[HSE06] Ag4CuIn3 (space group P3m1), (11-20) surface, 4.6 Å film: calculated electronic band gap = 0.00 eV
[vdW-DF] W₃NbSe₅Te₃ (space group P3m1, trigonal), neutral W self-interstitial (Wᵢ), 36-atom cell, μi = μi(pure element) (remark: doubtful: it includes the strain energy of another functional's geometry): ΔEf = 3.51 eV